Al2Cu (110) [Immm], film 11.3 angstroms in thickness by LDA (remark: doubtful: it includes the strain energy of another functional's geometry) → surface energy γ 0.94 J/m^2
Zn6S4TeSe [R3] by SevenNet-0 (machine-learned potential) → atomic volume 22.2 Å^3/atom
ordered GaSe0.25S0.75 [Cm], free-standing 2D crystal, number of layers: 2 by r2SCAN+rVV10 → effective mass of electrons 0.24 m0
NiO (001) [Fm-3m], film 8.4 angstroms in thickness by PBE (remark: not the ground state; doubtful) → magnetization M 0.89 μ_B/atom
alpha-quartz GeO2, point defect In_{Ge}, with 11.1% indium by PBE → M_tot per cell 1 Bohr magnetons, maximum site-projected spin moment 0.154 Bohr magnetons
ordered In0.5Ga0.5N (11-20) [P3m1], film 8.4 angstroms in thickness by HSE06@PBE → ionization energy 6.14 eV
Bi4O4TeSe [Cmmm] by r2SCAN+D4 → ΔE_mix vs. I4/mmm Bi2O2Se and I4/mmm Bi2O2Te 8.415 meV/atom
ordered Hf0.5Ti0.5O2 [P-42_1m] by HSE06 → theoretical largest energy gap near the Fermi level 3.826 eV, theoretical energy gap between occupied and unoccupied states 3.826 eV; vs experimental value: Hf0.5Ti0.5O2 (orthorhombic, Pbcn): optical gap 3.42 eV (nanostructure, nanocrystalline sputtered film, allowed indirect transition, optical transmission)
MgCd2ZnTe4 [I-4] by PBEsol → direction-averaged hole mass mh (harmonic mean) 0.220 m0, GH 15.18 GPa, Young's modulus (Voigt–Reuss–Hill average) 40.63 GPa, c11 54.19 GPa, c12 35.55 GPa, c13 35.50 GPa
Cd2MnS3 [P3m1], Cl substituting for S (next to 3 Cd and 1 Mn), 1 in 12 by r2SCANh (remark: not the ground state; doubtful: the moment doesn't fit the electron count, so bands are partly filled on this k-mesh) → theoretical largest energy gap near the Fermi level 1.212 eV, theoretical energy gap between occupied and unoccupied states 0.000 eV, M_tot per cell 19.5 Bohr magnetons, maximum site-projected spin moment 4.482 Bohr magnetons
ordered InP0.8As0.2 (100) [Imm2], film 4.2 angstroms in thickness by PBE → surface energy γ 0.44 J/m^2
ordered WSe1.5S0.5 [Cm], free-standing 2D crystal, 1 monolayer by LDA (remark: doubtful) → ionization energy 5.63 eV